Simulation summary

Calculations on LaY2TaO7 in Cmcm with r2SCAN meta-GGA yield a highest phonon frequency of 854 cm-1, a mean phonon frequency of 323 cm-1, a Debye temperature of the mean phonon frequency of 620 K, a widest phonon gap of 51 cm-1, a zero point energy of 60.1 meV/atom and an isochoric specific heat at 298 K of 0.359 J/(g K).

Calculations on BaSb in P-6m2 (300 K) with r2SCAN+rVV10 yield a lattice thermal conductivity of 2.1 W/(m K), an isotopically pure lattice thermal conductivity of 2.1 W/(m K), a lattice thermal conductivity in 100 nm grains of 1.5 W/(m K), a lattice thermal diffusivity of 2.2 mm²/s, an isochoric heat capacity of 0.95 MJ/(m³ K) and a heat capacity weighted anharmonic linewidth percent of frequency of 1.7.

With r2SCAN meta-GGA, we obtain for Cs<sub>2</sub>SnF<sub>6</sub> in P-3m1 an electronic permittivity of 2.20, an ionic permittivity of 4.09, a refractive index of 1.48, a birefringence of 0.020, a reflectance below the gap of 0.038 and an electronic polarisability of 11.9 Å³ per formula unit.

Calculations on ZnWN<sub>2</sub> in P6<sub>3</sub>mc with r2SCAN meta-GGA yield a formation energy of -0.44 eV/atom.